When strontium calcium germanide (SrCaGe) (space group Pnma) is calculated with GGA-PBE, the heat of formation is -0.60 eV/atom.